Relaxed structures from a DFT study of Mo on Si's site at the Si core of the 90° Shockley partial in SiC (F-43m)

They can include metastable forms and reference structures, such as a clean host or a free molecule. Learned potentials proposed many of the starting structures, and made any amorphous part.

The defect in the dipole's cell (C288MoSi287, charge +3, net moment 1 μB), relaxed in r2SCAN:
576
Lattice="15.0888 -15.1411 0.0158 16.9147 15.1411 -0.0209 0 0 12.3218" pbc="T T T"
C 12.053 -10.418 0.013
C 17.388 -10.38 0.01
Si 13.83 -9.776 0.012
C 8.446 -7.888 0.018
C 13.823 -7.883 0.008
C 19.134 -7.853 0.007
Si 10.246 -7.258 0.007
Si 15.605 -7.248 0.007
Si 20.905 -7.239 0.007
C 15.646 -5.36 0.004
C 20.929 -5.373 0.008
Si 22.704 -4.779 0.023
Si 6.654 -4.68 0.006
Si 17.433 -4.726 0.003
C 22.756 -2.897 0.023
C 27.853 -2.919 0.008
Si 2.899 -2.195 0.012
C 2.634 -0.295 0.028
C 14.255 -0.319 -0.003
Si 0.791 0.337 0.001
C 16.255 2.211 -0.005
C 27.267 2.155 0.007
C 5.806 2.348 -0.004
Si 29.038 2.828 -0.005
C 12.828 4.728 0.001
C 18.146 4.738 -0.001
C 23.546 4.681 0.029
Si 25.349 5.322 0.006
Si 14.61 5.363 -0.001
Si 19.949 5.359 0.004
C 9.337 7.236 0
C 14.628 7.244 0.005
C 19.976 7.266 0.002
Si 11.105 7.851 0.019
Si 16.399 7.884 -0.001
Si 21.77 7.895 0.008
C 11.085 9.711 0.048
C 16.372 9.776 -0.004
C 21.769 9.823 -0.003
Si 12.832 10.353 0.005
Si 18.138 10.41 -0.007
C 18.055 12.308 -0.013
Si 14.476 12.906 -0.017
Si 23.54 2.753 0.065
Si 24.527 -2.322 0.171
C 25.06 -0.5 0.608
C 26.594 -0.495 1.317
C 13.052 -12.935 1.548
C 20.018 -10.331 1.549
C 16.49 -7.876 1.548
C 21.775 -7.872 1.544
Si 12.93 -7.26 1.55
Si 18.257 -7.234 1.548
C 12.97 -5.357 1.547
C 18.293 -5.36 1.544
Si 9.387 -4.705 1.53
Si 14.776 -4.731 1.544
Si 20.068 -4.743 1.546
C 20.151 -2.863 1.538
C 9.442 -2.777 1.502
C 14.878 -2.839 1.542
Si 11.326 -2.187 1.526
Si 16.697 -2.203 1.535
C 22.17 -0.379 1.487
C 11.568 -0.296 1.51
C 16.919 -0.317 1.519
Si 13.418 0.332 1.52
Si 18.753 0.315 1.494
Si 30.17 0.314 1.513
C 13.597 2.211 1.53
C 18.947 2.202 1.525
C 3.237 2.269 1.542
C 8.388 2.316 1.542
Si 15.401 2.848 1.531
Si 20.788 2.805 1.531
Si 10.181 2.905 1.532
C 15.478 4.733 1.539
C 20.841 4.712 1.542
C 26.242 4.661 1.54
C 10.195 4.758 1.538
Si 6.689 5.425 1.525
Si 11.976 5.367 1.544
Si 17.267 5.369 1.538
C 17.292 7.263 1.54
Si 13.746 7.867 1.546
Si 19.077 7.895 1.54
C 13.719 9.745 1.548
C 19.062 9.803 1.535
Si 15.469 10.393 1.536
Si 20.846 10.437 1.535
C 15.384 12.282 1.524
Si 17.121 12.931 1.524
C 16.901 14.826 1.521
Si 14.803 -12.285 1.553
C 14.736 -10.402 1.552
Si 11.128 -9.812 1.554
Si 16.495 -9.755 1.553
C 11.133 -7.895 1.551
Si 23.548 -7.285 1.552
Si 7.548 -7.247 1.559
C 23.545 -5.443 1.559
C 7.564 -5.303 1.551
Si 25.296 -4.836 1.625
C 3.88 -2.777 1.552
Si 21.927 -2.267 1.552
Si 26.97 -2.33 1.555
Si 5.692 -2.176 1.557
C 5.561 -0.257 1.6
Si 3.367 0.424 1.554
Mo 7.97 0.372 1.595
Si 26.265 2.722 1.553
Si 4.941 2.973 1.555
Si 22.651 5.323 1.567
C 11.981 7.229 1.555
C 22.67 7.253 1.55
C 25.268 -2.995 1.715
C 24.381 2.106 1.656
Si 23.919 0.232 1.868
C 29.287 -0.337 3.013
Si 21.337 0.271 3.016
Si 27.401 0.263 2.963
C 15.71 -12.918 3.094
Si 17.439 -12.254 3.117
C 12.05 -10.426 3.091
C 17.389 -10.385 3.096
Si 13.828 -9.781 3.091
Si 19.134 -9.727 3.101
C 8.444 -7.891 3.098
C 13.824 -7.888 3.088
C 19.128 -7.869 3.091
Si 10.242 -7.253 3.091
Si 15.605 -7.25 3.088
Si 20.893 -7.256 3.087
C 15.648 -5.363 3.083
C 20.905 -5.407 3.086
C 10.268 -5.325 3.086
Si 22.673 -4.838 3.092
Si 6.662 -4.677 3.102
Si 12.089 -4.717 3.087
Si 17.433 -4.727 3.083
C 22.679 -3.016 3.088
C 27.857 -2.904 3.102
C 12.166 -2.81 3.088
C 17.535 -2.843 3.076
C 6.668 -2.694 3.106
Si 2.896 -2.199 3.088
Si 8.592 -2.197 3.078
Si 14.022 -2.199 3.08
Si 19.327 -2.217 3.074
C 2.668 -0.297 3.087
C 9.077 -0.309 3.131
C 14.231 -0.311 3.072
C 19.539 -0.331 3.051
Si 0.813 0.339 3.073
Si 16.075 0.326 3.063
Si 10.845 0.373 3.074
C 10.986 2.239 3.073
C 16.259 2.212 3.067
C 21.651 2.158 3.094
C 27.243 2.161 3.065
C 5.79 2.385 3.101
Si 18.073 2.842 3.067
Si 29.027 2.817 3.063
Si 12.779 2.861 3.077
Si 7.537 3.001 3.091
C 12.834 4.733 3.083
C 18.149 4.736 3.075
C 23.542 4.679 3.129
C 7.566 4.827 3.071
Si 25.349 5.318 3.088
Si 9.341 5.406 3.08
Si 14.614 5.365 3.081
Si 19.951 5.356 3.081
C 14.629 7.245 3.084
C 9.338 7.252 3.082
C 19.977 7.266 3.08
Si 11.11 7.849 3.102
Si 16.399 7.885 3.08
Si 21.772 7.895 3.086
C 11.096 9.698 3.129
C 16.372 9.775 3.076
C 21.772 9.829 3.079
Si 12.833 10.358 3.094
Si 18.137 10.409 3.074
C 18.053 12.307 3.062
Si 14.473 12.915 3.056
Si 5.962 0.562 3.231
Si 23.528 2.754 3.185
Si 24.36 -2.345 3.267
C 23.844 -0.512 3.731
C 22.303 -0.499 4.402
C 26.738 -0.382 4.548
Si 8.209 0.534 4.468
C 13.038 -12.94 4.624
Si 14.797 -12.294 4.636
C 14.731 -10.407 4.633
C 20.02 -10.34 4.648
Si 11.147 -9.791 4.633
Si 16.492 -9.759 4.637
C 11.144 -7.885 4.628
C 16.487 -7.879 4.63
C 21.774 -7.862 4.63
Si 7.545 -7.252 4.641
Si 12.936 -7.255 4.626
Si 23.549 -7.272 4.641
Si 18.254 -7.238 4.63
C 12.977 -5.356 4.62
C 18.288 -5.366 4.625
C 23.548 -5.424 4.645
C 7.557 -5.315 4.641
Si 20.062 -4.755 4.624
Si 9.376 -4.703 4.638
Si 14.779 -4.729 4.62
C 20.137 -2.886 4.619
C 3.829 -2.823 4.626
C 14.885 -2.838 4.613
Si 21.91 -2.324 4.61
Si 26.965 -2.272 4.632
Si 5.598 -2.17 4.639
Si 11.311 -2.166 4.648
Si 16.698 -2.2 4.613
C 16.914 -0.314 4.602
Si 13.431 0.341 4.631
Si 18.73 0.319 4.593
Si 30.154 0.311 4.571
C 3.246 2.243 4.633
C 13.621 2.22 4.614
C 18.935 2.207 4.611
C 8.415 2.345 4.602
Si 20.767 2.819 4.618
Si 26.336 2.802 4.638
Si 10.195 2.927 4.618
Si 15.415 2.85 4.612
C 15.485 4.736 4.618
C 20.833 4.72 4.625
C 26.278 4.706 4.623
C 10.206 4.776 4.615
Si 22.643 5.333 4.649
Si 6.685 5.434 4.622
Si 11.984 5.379 4.629
Si 17.271 5.367 4.617
C 11.987 7.238 4.639
C 17.29 7.258 4.619
C 22.664 7.255 4.632
Si 13.751 7.871 4.627
Si 19.071 7.885 4.62
C 13.724 9.744 4.627
C 19.047 9.785 4.614
Si 15.47 10.397 4.616
Si 20.823 10.415 4.618
C 15.385 12.289 4.601
Si 17.124 12.931 4.603
C 16.91 14.826 4.585
Si 25.306 -4.822 4.684
C 25.284 -2.973 4.739
C 9.415 -2.762 4.655
C 5.221 -0.278 4.684
C 11.566 -0.273 4.664
Si 3.432 0.36 4.654
C 24.554 2.14 4.742
Si 4.949 2.949 4.663
Si 24.988 0.258 4.954
C 7.785 -0.3 6.047
Si 21.508 0.263 6.045
Si 8.329 -2.17 6.128
Si 19.338 -2.213 6.15
C 14.287 -0.314 6.146
C 19.623 -0.332 6.096
C 29.371 -0.34 6.126
Si 16.089 0.327 6.141
Si 27.569 0.262 6.081
C 21.682 2.16 6.136
C 7.569 4.811 6.147
C 18.047 12.303 6.147
Si 14.479 12.907 6.144
C 15.706 -12.923 6.175
Si 17.442 -12.27 6.187
C 12.053 -10.421 6.173
C 17.389 -10.388 6.176
Si 13.83 -9.778 6.173
Si 19.134 -9.72 6.18
C 8.445 -7.89 6.181
C 13.825 -7.885 6.167
C 19.134 -7.856 6.171
Si 10.245 -7.26 6.169
Si 15.605 -7.247 6.168
Si 20.902 -7.234 6.171
C 15.648 -5.359 6.163
C 20.928 -5.369 6.169
C 10.282 -5.344 6.159
Si 22.704 -4.777 6.184
Si 6.606 -4.714 6.179
Si 12.1 -4.727 6.159
Si 17.434 -4.723 6.163
C 22.757 -2.896 6.184
C 27.855 -2.916 6.168
C 6.535 -2.812 6.176
C 12.203 -2.83 6.151
C 17.538 -2.837 6.155
Si 2.887 -2.2 6.177
Si 14.042 -2.2 6.154
C 2.647 -0.304 6.191
Si 0.818 0.329 6.166
Si 6.038 0.378 6.226
C 16.267 2.214 6.153
C 27.267 2.155 6.167
C 5.863 2.268 6.167
C 11.064 2.35 6.154
Si 18.073 2.846 6.152
Si 23.539 2.753 6.226
Si 29.038 2.826 6.157
Si 12.824 2.905 6.158
Si 7.57 2.971 6.151
C 18.147 4.736 6.159
C 23.545 4.68 6.19
C 12.862 4.766 6.165
Si 25.349 5.32 6.167
Si 9.341 5.405 6.157
Si 14.629 5.382 6.162
Si 19.946 5.353 6.165
C 9.339 7.25 6.161
C 14.637 7.257 6.166
C 19.967 7.254 6.163
Si 11.107 7.86 6.182
Si 16.403 7.889 6.161
Si 21.756 7.879 6.169
C 11.087 9.718 6.208
C 16.371 9.778 6.157
C 21.737 9.788 6.16
Si 12.834 10.357 6.167
Si 18.135 10.408 6.156
Si 24.528 -2.321 6.331
Si 10.918 0.506 6.271
C 25.06 -0.499 6.768
Si 8.817 0.522 7.346
C 26.596 -0.494 7.478
C 9.424 -2.748 7.617
C 22.168 -0.378 7.648
C 8.441 2.328 7.648
C 13.051 -12.937 7.709
Si 14.803 -12.29 7.714
C 14.734 -10.404 7.712
C 20.024 -10.357 7.705
Si 11.129 -9.815 7.714
Si 16.494 -9.758 7.712
C 11.135 -7.9 7.709
C 16.489 -7.876 7.708
C 21.772 -7.867 7.706
Si 12.932 -7.262 7.707
Si 23.547 -7.281 7.714
Si 7.547 -7.245 7.723
Si 18.255 -7.232 7.708
C 12.975 -5.361 7.701
C 18.292 -5.357 7.704
C 23.545 -5.439 7.721
C 7.559 -5.303 7.711
Si 9.379 -4.685 7.674
Si 14.778 -4.73 7.702
Si 20.068 -4.741 7.708
C 20.15 -2.861 7.699
C 3.838 -2.813 7.721
C 14.886 -2.837 7.697
Si 21.926 -2.267 7.713
Si 26.971 -2.329 7.716
Si 5.617 -2.154 7.739
Si 11.353 -2.165 7.673
Si 16.702 -2.199 7.694
C 11.756 -0.305 7.713
C 16.929 -0.313 7.678
Si 13.505 0.33 7.7
Si 18.757 0.316 7.655
Si 30.176 0.312 7.672
Si 3.48 0.355 7.736
C 3.255 2.236 7.704
C 13.637 2.219 7.696
C 18.95 2.203 7.687
Si 26.264 2.721 7.714
Si 20.789 2.805 7.693
Si 4.968 2.921 7.694
Si 15.421 2.854 7.697
Si 10.199 2.96 7.688
C 15.49 4.738 7.701
C 20.841 4.711 7.704
C 26.242 4.66 7.701
C 10.215 4.801 7.702
Si 22.651 5.323 7.729
Si 6.686 5.428 7.683
Si 11.99 5.388 7.705
Si 17.273 5.37 7.7
C 11.99 7.246 7.718
C 17.291 7.261 7.702
C 22.668 7.251 7.712
Si 13.751 7.877 7.708
Si 19.073 7.889 7.702
C 13.721 9.751 7.71
C 19.049 9.789 7.698
Si 15.47 10.396 7.698
Si 20.827 10.424 7.699
C 15.383 12.282 7.686
Si 17.12 12.929 7.687
C 16.904 14.822 7.678
Si 25.297 -4.833 7.787
C 5.336 -0.257 7.804
C 24.38 2.106 7.817
C 25.269 -2.993 7.877
Si 23.918 0.232 8.029
C 9.114 -0.28 9.023
Si 27.402 0.263 9.124
Si 17.443 -12.267 9.25
Si 19.133 -9.731 9.242
C 13.824 -7.888 9.248
C 19.127 -7.871 9.247
Si 10.243 -7.252 9.243
Si 20.892 -7.258 9.247
Si 15.604 -7.249 9.247
C 15.647 -5.361 9.243
C 20.905 -5.408 9.249
C 10.274 -5.327 9.225
Si 12.095 -4.723 9.237
Si 17.432 -4.725 9.244
C 22.678 -3.016 9.25
C 12.187 -2.823 9.231
C 17.534 -2.84 9.238
Si 14.039 -2.198 9.237
Si 19.327 -2.216 9.237
Si 8.622 -2.119 9.184
C 19.539 -0.329 9.215
C 29.287 -0.338 9.172
Si 0.817 0.33 9.233
Si 10.883 0.342 9.208
Si 16.102 0.326 9.238
Si 21.337 0.272 9.178
C 11.002 2.233 9.216
C 16.27 2.213 9.237
C 27.242 2.16 9.226
C 5.823 2.351 9.246
Si 18.079 2.844 9.233
Si 29.026 2.816 9.223
Si 12.783 2.857 9.229
Si 7.567 2.975 9.183
C 12.839 4.734 9.242
C 18.152 4.738 9.239
C 7.571 4.816 9.213
Si 25.35 5.318 9.249
Si 9.34 5.412 9.235
Si 14.616 5.365 9.24
Si 19.953 5.358 9.243
C 14.63 7.245 9.245
C 9.338 7.257 9.246
C 19.979 7.267 9.242
Si 16.399 7.883 9.241
Si 21.774 7.9 9.247
C 16.369 9.773 9.239
C 21.774 9.833 9.238
Si 18.132 10.405 9.236
C 18.043 12.299 9.23
Si 14.472 12.915 9.218
C 15.709 -12.922 9.253
C 12.049 -10.427 9.252
C 17.388 -10.39 9.252
Si 13.827 -9.781 9.25
C 8.445 -7.891 9.259
Si 22.673 -4.838 9.254
Si 6.664 -4.651 9.255
C 27.857 -2.903 9.264
C 6.668 -2.663 9.256
Si 2.882 -2.202 9.254
C 2.633 -0.305 9.253
C 14.29 -0.312 9.255
C 21.651 2.159 9.257
Si 23.528 2.754 9.347
C 23.543 4.68 9.291
Si 11.11 7.852 9.263
C 11.096 9.7 9.291
Si 12.833 10.359 9.256
Si 24.36 -2.345 9.429
Si 6.046 0.509 9.382
C 23.844 -0.512 9.892
Si 8.193 0.51 10.402
C 22.303 -0.499 10.564
C 9.464 -2.788 10.749
C 26.737 -0.382 10.709
Si 30.148 0.31 10.732
C 8.407 2.333 10.714
Si 10.167 2.908 10.742
C 16.897 14.826 10.746
C 13.036 -12.939 10.785
Si 14.795 -12.293 10.788
C 14.731 -10.406 10.792
C 20.018 -10.332 10.792
Si 11.147 -9.789 10.793
Si 16.491 -9.758 10.789
C 11.143 -7.881 10.786
C 16.486 -7.878 10.789
C 21.778 -7.873 10.791
Si 12.936 -7.254 10.786
Si 23.549 -7.275 10.802
Si 7.549 -7.245 10.799
Si 18.253 -7.238 10.786
C 12.976 -5.357 10.78
C 18.287 -5.366 10.785
C 23.547 -5.426 10.808
C 7.57 -5.303 10.791
Si 20.062 -4.756 10.786
Si 25.305 -4.824 10.845
Si 9.392 -4.704 10.772
Si 14.779 -4.73 10.783
C 20.136 -2.886 10.781
C 3.847 -2.813 10.792
C 14.885 -2.84 10.779
Si 21.909 -2.324 10.772
Si 26.964 -2.273 10.793
Si 11.334 -2.194 10.776
Si 16.699 -2.2 10.779
Si 5.626 -2.148 10.797
C 5.193 -0.272 10.846
C 11.582 -0.304 10.795
C 16.922 -0.315 10.78
Si 13.437 0.332 10.786
Si 18.734 0.319 10.763
Si 3.398 0.362 10.793
C 3.242 2.246 10.783
C 13.605 2.211 10.778
C 18.937 2.208 10.777
Si 15.407 2.847 10.776
Si 20.769 2.821 10.782
Si 26.336 2.802 10.799
Si 4.94 2.967 10.753
C 15.48 4.732 10.781
C 20.835 4.723 10.788
C 26.278 4.707 10.784
C 10.205 4.763 10.769
Si 22.645 5.337 10.811
Si 6.692 5.418 10.759
Si 11.976 5.369 10.781
Si 17.269 5.366 10.78
C 11.985 7.231 10.799
C 17.291 7.259 10.781
C 22.668 7.262 10.792
Si 13.748 7.866 10.787
Si 19.074 7.889 10.781
C 13.722 9.74 10.789
C 19.054 9.789 10.777
Si 15.468 10.395 10.777
Si 20.833 10.426 10.776
C 15.382 12.287 10.765
Si 17.119 12.931 10.764
C 25.283 -2.974 10.901
C 24.555 2.14 10.903
Si 24.988 0.258 11.115
C 8.652 -0.249 12.103
Si 21.51 0.262 12.208
Si 27.566 0.262 12.243
C 15.704 -12.918 12.333
Si 17.433 -12.251 12.324
Si 19.133 -9.713 12.328
C 10.28 -5.342 12.318
Si 12.099 -4.73 12.322
C 12.194 -2.832 12.318
C 17.538 -2.84 12.32
C 6.645 -2.721 12.318
Si 8.527 -2.172 12.262
Si 14.034 -2.206 12.319
Si 19.338 -2.215 12.312
C 19.626 -0.334 12.261
C 29.367 -0.341 12.289
Si 16.075 0.324 12.311
Si 10.759 0.397 12.302
Si 5.798 0.541 12.316
C 10.96 2.247 12.301
C 21.683 2.16 12.298
Si 18.069 2.846 12.314
Si 7.564 2.941 12.258
Si 12.766 2.857 12.312
C 7.571 4.785 12.308
Si 9.342 5.388 12.31
